DFT results

- Sc6PtS2 (P-62m): SevenNet-0 (machine-learned potential) elastic tensor component C44 36.58 GPa, Poisson's ratio (Hill) 0.363, polycrystalline P-wave velocity 5.328 km/s, aggregate shear-wave velocity VS 2.473 km/s, Debye temperature from elastic constants 312.2 K
- tetragonal Pd3RuSc4 (P4/mmm), (110) surface plane, thickness t = 4.5 Å: DFT-r2SCAN electron work function 3.61 eV
- zinc-blende BeO, (110) surface plane, thickness t = 13.4 Å: SevenNet-0 (machine-learned potential) specific surface energy 1.31 J/m^2
- orthorhombic SbSBr (Pnma), neutral antisite sulfur on the antimony sublattice, 24 atoms per supercell, pure elements as reference: HSE06+D3(BJ) (remark: doubtful: it includes the strain energy of another functional's geometry) formation enthalpy 2.18 eV
- orthorhombic Zr3HfC2N2 (Pmm2), niobium substituting for zirconium (site 3 of 3), substitution level 1/12: MACE-MPA-0 (machine-learned potential) substitution energy 0.86 eV
- tetragonal NiPd3 (I4/mmm), (100) surface plane, thickness t = 3.8 Å: MS1 net magnetic moment μ 0.53 Bohr magnetons per atom
- tetragonal Ag2Pd (I4/mmm), (001) surface plane, thickness t = 11.8 Å: DFT (LDA) calculated electronic band gap 0.00 eV
- AlScO3 perovskite, tin substituting for scandium, substitution level 1/8: DFT-PBEsol substitution energy 6.75 eV
- orthorhombic Ga6Y2As7N (Amm2): DFT-r2SCAN average distance from As to its 3 nearest neighbors 2.569 Å
- monoclinic GaIn5P3As3 (Cm), neutral indium-site vacancy (site 4 of 5), 36 atoms per supercell, pure elements as reference: DFT-PBEsol (remark: doubtful) formation enthalpy 3.83 eV
- rhombohedral AlZnPS (R3m), gallium substituting for zinc, substitution level 1/16: DFT-HSE06 (remark: doubtful) substitution energy 2.08 eV
- monoclinic ordered In0.25Ga0.75As (Pm), neutral antisite arsenic on the indium sublattice, 32 atoms per supercell, pure elements as reference: PET-OMat-S (machine-learned potential) formation enthalpy 1.43 eV
- orthorhombic Cu2GeS3 (Imm2), (010) surface plane, thickness t = 11.0 Å: SG4 (remark: doubtful) electron work function 4.59 eV
- TaCo (Cmcm), (010) surface, 12.4 Å film: SOGGA electronic DOS in a window of about ±0.2 eV centered on the Fermi energy 1.157 states/eV per atom
- Ti3Ir (Immm), (010) surface, 4.4 Å film: r2SCAN+SOC electronic DOS in a window of about ±0.2 eV centered on the Fermi energy 1.655 states/eV per atom
- tetragonal FeMn3Ni4 (I4/mmm): DFT-PBEsol net magnetic moment μ 1.99 Bohr magnetons per atom
- MgGa2 (I4/mmm), In substituting for Mg, 1 in 9: DFT-HSE06 substitution energy 0.38 eV
- trigonal Zr2HfS4Se2 (P-3m1), neutral antisite sulfur on the selenium sublattice, 36 atoms per supercell, pure elements as reference: rVV10 formation enthalpy -0.59 eV
- Al7GaN4P4 (P1): LMBJ calculated electronic band gap 1.08 eV
- Ag2CrO2, (10-10) film, about 10 Å thick, with Au for the outermost Ag: vdW-DF-cx (remark: doubtful) electron work function 4.91 eV
- skutterudite IrAs3, rhodium substituting for iridium, substitution level 1/8: r2SCAN+rVV10 substitution energy -0.04 eV
- monoclinic RuBaO4 (P21/c): DFT-HSE06 calculated largest energy gap near the Fermi level 2.248 eV, calculated gap between the highest occupied and lowest unoccupied levels 2.248 eV, highest spin moment of any atom 0.942 μB
- Cu4ICl3 (P-43m): DFT-PBEsol (remark: doubtful) total (electronic + ionic) dielectric constant 9.3
- monoclinic ZnCd3Se2Te2 (Pm): DFT-r2SCAN lattice parameter a 7.244 Å, lattice parameter b 4.402 Å, c-axis lattice parameter 7.597 Å
- D023 Ag3Mg, (100) surface plane, thickness t = 10.2 Å: DFT-r2SCAN specific surface energy 1.04 J/m^2
- La2Ir2ZnPd (C2/m): DFT-r2SCAN electronic DOS in a window of about ±0.4 eV centered on the Fermi energy 0.451 states/eV per atom, Hill shear modulus 42.69 GPa, Hill Young's modulus EH 115.5 GPa, mixing enthalpy with respect to Imma LaIrPd and Imma LaIrZn -67.57 meV/atom, Poisson's ratio (Hill) 0.353, polycrystalline P-wave velocity 3.958 km/s
- tetragonal MnHf2B2 (P4/mbm), (101) surface plane, thickness t = 4.4 Å: DFT-HSE06 calculated electronic band gap 0.00 eV
- monoclinic AuSrBa4 (P21/m): DFT-r2SCAN formation energy -0.23 eV/atom
- hexagonal Mn3Ti2Si (P63/mmc), neutral silicon-site vacancy, 36 atoms per supercell, pure elements as reference: PET-OMat-S (machine-learned potential) formation enthalpy 3.84 eV
- monoclinic CoMnSi2 (C2/m): DFT-PBEsol V/N 10.4 Å³ per atom
- Cu2Ni3Co, film with its surfaces parallel to the (0001) planes, film thickness ~12 Å: DFT-PBEsol electron work function 5.32 eV
- Hf4O, film with its surfaces parallel to the (010) planes, approx. thickness 14 Å, Zr instead of the outermost Hf: DFT-PBEsol average nearest-neighbor distance 2.220 Å, thickness excluding van der Waals radii 12.90 Å, nearest-neighbour distance from a substitution site to the rest of the slab 2.105 Å